First-principles data

compound; symmetry; system; method; remark; result
Ca2Pt6Si; C2/m; -; optB88-vdW; -; electronic DOS in a window of about ±0.2 eV centered on the Fermi energy 0.345 states/eV per atom
NbVInC; P-3m1; -; mBEEF; -; electronic DOS in a window of about ±0.2 eV centered on the Fermi energy 0.606 states/eV per atom
Ba2ZnAl; Imm2; -0.75% biaxial strain parallel to (100); DFT (PBEsol); doubtful: the k-mesh, or the interpolation on it, may be too coarse; "electronic DOS in a window of about ±0.2 eV centered on the Fermi energy 0.758 states/eV per atom; avg. Fermi velocity vF 3.642 10⁵ m/s; strain energy per atom 0.704 meV/atom"
B2 HfRu; Pm-3m; uniaxial [111] strain of -1.5%; DFT (r2SCAN); -; "electronic DOS in a window of about ±0.2 eV centered on the Fermi energy 0.182 states/eV per atom; avg. Fermi velocity vF 7.832 10⁵ m/s; strain energy per atom 3.029 meV/atom; σ (uniaxial, tension positive) -3.754 GPa"
WCo4Ti5; P4/mmm; -; MS-PBEl; doubtful: the cells may be in different spin or electronic states, so their differences needn't come from the stated change; electronic DOS in a window of about ±0.2 eV centered on the Fermi energy 1.001 states/eV per atom
Sr2IrCoSi2; P-4m2; -; DFT (r2SCAN); -; electronic DOS in a window of about ±0.2 eV centered on the Fermi energy 0.491 states/eV per atom
IrCuAl2; Cmme; uniaxial [010] strain of -1.6%; rMS-RPBEl; -; electronic DOS in a window of about ±0.2 eV centered on the Fermi energy 0.084 states/eV per atom
A15 V3Sn; -; [111] axis strained by -3.6%, remaining dimensions unchanged; DFT (r2SCAN); -; "electronic DOS in a window of about ±0.2 eV centered on the Fermi energy 1.337 states/eV per atom; strain energy per atom 12.81 meV/atom; σ (uniaxial, tension positive) -7.762 GPa"
Y6Sc2O; Fm-3m; -; TM; -; electronic DOS in a window of about ±0.2 eV centered on the Fermi energy 1.405 states/eV per atom
ZrHf2Al4; I4/mmm; same cell size and shape as ZrTa2Al4; DFT (PBEsol); -; electronic DOS in a window of about ±0.2 eV centered on the Fermi energy 0.620 states/eV per atom
Ba2NbMoO6; Fm-3m; at a pressure of 10 GPa; DFT (r2SCAN); not the ground state; "electronic DOS in a window of about ±0.2 eV centered on the Fermi energy 0.306 states/eV per atom; spin polarization around the Fermi energy 41.39 %"
Fe5Pt2; C2/m; same cell size and shape as Fe5Co2; DFT-LDA; -; "electronic DOS in a window of about ±0.2 eV centered on the Fermi energy 1.177 states/eV per atom; spin polarization around the Fermi energy 0.67 %; largest atomic spin magnetic moment 2.295 Bohr magnetons"